Calculated properties

Compound & Space group & System & Method & Remark & Result \\
\hline
CoPtNi₃Cu₂Al₇ & Amm2, #38 & - & DFT (LDA) & doubtful: the smearing may have much effect on the result & largest spin moment on one atom 0.000 μB \\
ZrTiTe₄ & P2/m, #10 & - & MS-B86bl & - & density of states within about 0.4 eV of the Fermi level 0.399 states/eV per atom \\
RuCoNi₂ & R3̄m, #166 & - & optPBE-vdW & - & density of states within about 0.2 eV of the Fermi level 1.368 states/eV per atom; mean Fermi velocity 2.832 10⁵ m/s; spin polarisation near the Fermi level -33.74 %; largest spin moment on one atom 1.633 μB \\
ScPtAu & I4mm, #107 & neutral Au on the Sc site, 27 atoms/cell & DFT-r2SCAN & - & mean outward shift of the defect site's first shell of neighbours 0.044 Å; largest shift of a host atom 0.117 Å \\
Hf₅SSe₉ & Cm, #8 & - & PET-MAD-S 1.6+D3(BJ) (machine-learned potential) & - & shear modulus (Hill average) 23.98 GPa; Young's modulus (Hill average) 58.80 GPa; Poisson's ratio (Hill average) 0.226 \\
Ca2MnO4 & Pbam & (010) surface, 4.6 Å film & r²SCAN+rVV10 & doubtful: it includes the strain energy of another functional's geometry & surface energy 1.99 J/m² \\
PtMn & P4/mmm, #123 & Si replacing Pt, 1 of 16 replaced & HISS & - & net spin moment of the cell 0.000 μB \\
CaAu7 & Fm-3m & - & PBEsol+SOC & - & density of states within about 0.4 eV of the Fermi level 0.349 states/eV per atom \\
Ti₆Ru₇Al₁₆ & Fm3̄m, #225 & - & LAK & - & density of states within about 0.4 eV of the Fermi level 0.680 states/eV per atom \\
BaMnF₄ & Cmc2₁, #36 & (010) face, 22.6 Å thick film & DFT-r2SCAN & not the ground state & net magnetic moment 0.83 μB per atom \\
Mg₂Pd₃Sn & P3̄m1, #164 & - & PET-MAD-S 1.6 (machine-learned potential) & - & formation energy -0.69 eV per atom \\
B19 TiAu & Pmma & (100) surface, 18.4 Å film & AM05 & - & density of states within about 0.2 eV of the Fermi level 1.245 states/eV per atom; spin polarisation near the Fermi level 2.28 %; largest spin moment on one atom 1.058 μB \\
Pd3CuZn & Cmcm & (110) surface, 7.9 Å film & DFT-r2SCAN & - & work function 4.65 eV \\
Sr₂IrO₃ & Immm, #71 & (100) face, 5.5 Å thick film & DFT-r2SCAN & - & surface energy 1.45 J/m² \\
Rh4CuAl3 & Pmmm & neutral Cu-on-Rh antisite (next to 4 Al and 4 Cu), 32-atom cell & BEEF-vdW & - & density of states within about 0.4 eV of the Fermi level 0.331 states/eV per atom \\
AuSn₅P₄ & I4/mmm, #139 & (110) face, 11.1 Å thick film & DFT-HSE06 & - & work function 4.53 eV \\
Hg₂Zn₂S₃Se & Pm, #6 & neutral Zn vacancy (next to 3 S and 1 Se), 32-atom cell, chemical potentials of the pure elements & DFT-PBEsol & - & formation energy 3.18 eV \\
Zr₃SiO & Cmcm, #63 & Pb replacing Zr (site 2 of 2), doped with 5.56% lead & DFT-r2SCAN & - & lattice constant a 3.580 Å; lattice constant b 11.04 Å; lattice constant c 8.472 Å; mean distance from the doped site to its 2 nearest neighbours 2.787 Å; change in volume per atom 1.506 % \\
M-GdTaO₄ & - & (110) face, 14.4 Å thick film & DFT-r2SCAN & - & largest spin moment on one atom 6.932 μB \\
SrPdNiAl₅ & Imm2, #44 & - & optPBE-vdW & doubtful: it includes the strain energy of another functional's geometry & formation energy -0.58 eV per atom \\
RhAsS & Pca2₁, #29 & (010) face, 11.5 Å thick film & DFT (LDA) & - & ionization potential 5.13 eV \\
Cs₄Pb₃GeSb₄ & Cm, #8 & - & PET-MAD-S 1.6+D3(BJ) (machine-learned potential) & - & bulk modulus 21 GPa \\
Ni₃Pd₃C₂ & C2, #5 & - & DFT-r2SCAN & - & density 9.457 g/cm³; mean distance to the nearest neighbour 1.936 Å; lattice constant a 8.429 Å; lattice constant b 4.800 Å; lattice constant c 5.327 Å; β of the conventional cell 122.2 ° \\
CrRu₅Si₄ & P4/mmm, #123 & (110) face, 8.2 Å thick film & DFT-r2SCAN & not the ground state & net magnetic moment 0.22 μB per atom \\
CrFe₂GaC & P4/mmm, #123 & neutral Fe on the Cr site, 30 atoms/cell & DFT-PBEsol & - & density of states within about 0.4 eV of the Fermi level 0.889 states/eV per atom; spin polarisation near the Fermi level -18.17 %; net spin moment of the cell 17.2 μB; largest spin moment on one atom 1.268 μB \\
Mg₃Zn₂CdS₃Se₃ & Cm, #8 & - & vdW-DF3-opt1 & doubtful: it includes the strain energy of another functional's geometry & energy of mixing from MgZnSSe and MgCdSSe in the Cm structure 6.290 meV/atom \\
ZrMoN₂ & R3̄, #148 & - & v2-sregTM & - & density of states within about 0.4 eV of the Fermi level 0.318 states/eV per atom \\
Ca₃GeN & Pm3̄m, #221 & Pb replacing Ge, 1 of 8 replaced & OFR2 & doubtful: it includes the strain energy of another functional's geometry & substitution energy -0.23 eV \\
MgCd₅S₆ & P3m1, #156 & Te replacing S (site 2 of 6), 1 of 18 replaced & DFT-r2SCAN & - & lattice constant a 4.166 Å; lattice constant c 20.30 Å; mean distance from the doped site to its 4 nearest neighbours 2.779 Å; change in volume per atom 1.890 % \\
Hf₃Co₂Zn₃ & P31m, #157 & - & DFT-PBEsol & - & density of states within about 0.4 eV of the Fermi level 0.672 states/eV per atom \\
Fr₂PdH₆ & Fm3̄m, #225 & neutral H vacancy, 36 atoms/cell & MS0 & - & theoretical gap between filled and empty levels 1.114 eV \\
ScOI & C2/m, #12 & 2D form, 2L & DFT (LDA) & - & ionization potential 5.92 eV \\